| Crystal | Symmetry | Functional | Result |
|---|---|---|---|
| BaPb2Se3 | #71 | r2SCAN+rVV10 | number of electrons in occupied 5p states per Ba atom 6.0; mean energy of the filled barium 5p states measured from the valence band edge -12.36 eV; number of electrons in occupied 6s states per Pb atom 2.0; mean energy of the filled lead 6s states measured from the valence band edge -7.09 eV; number of electrons in occupied 6p states per Pb atom 1.6; number of electrons in occupied 4p states per Se atom 4.9 |
| YWO4 | #65 | r2SCAN+U | mean Y Bader volume 12.2 Å^3; mean W Bader volume 10.5 Å^3; mean O Bader volume 13.9 Å^3 |
| Cd2MnNpO6 | #148 | r2SCAN+U | conduction-band density-of-states effective mass 2.1 m₀; conduction-band effective DOS at 300 K 7.4e+19 cm⁻³; spacing of the two lowest conduction bands in the spin channel of the CBM 0.27 eV; absolute energy difference between the majority- and minority-spin conduction band edges 0.43 eV; effective mass (holes) 1.4 m₀; density of states effective mass of holes 2.0 m₀ |
| ScRhGe | #189 | r2SCAN | ωp 4.09 eV; square root of the mean-square Fermi velocity 5.58 ×10⁵ m/s; λ × ρ0 17.9 ×10⁻¹⁶ Ω m²; ħω_p,min 1.57 eV; max. plasma freq. 6.73 eV; ρλ along the most favorable axis 6.91 ×10⁻¹⁶ Ω m² |
| Bi2GeTe4 | R-3m | r2SCAN+rVV10 | valence-band hole effective mass within the ab plane 0.18 m₀; effective mass of holes in the c direction 1.1 m₀ |
| Gd(IO3)3 | #14 | r2SCAN | average electron effective mass 2.70 m₀ |
| BaSrAuGe2Si | #69 | r2SCAN | number of electrons in occupied 5p states per Ba atom 6.0; occupied Ba 5p band center relative to the Fermi level -13.58 eV; number of electrons in occupied 5d states per Au atom 9.7; occupied Au 5d band center relative to the Fermi level -5.15 eV; number of electrons in occupied 4s states per Ge atom 1.5; occupied Ge 4s band center relative to the Fermi level -8.71 eV |
| Na3Ca3GaP4 | #186 | r2SCAN | electron effective mass in the ab plane 0.37 m₀; me* along c 0.46 m₀ |
| ZnIn2TeS3 | #1 | r2SCAN+rVV10 | single-crystal elastic constant C45 -2.1 GPa; single-crystal elastic constant C46 2.0 GPa; single-crystal elastic constant C56 1.8 GPa |
| Sr2MnAlSe5 | #36 | r2SCAN+rVV10 | formation energy -1.52 eV per atom |
| C11H11F2NO3 | #4 | r2SCAN+rVV10 | formation energy -0.45 eV per atom |
| NbVRh2 | P4/mmm | r2SCAN | V/N 14.6 A^3/atom |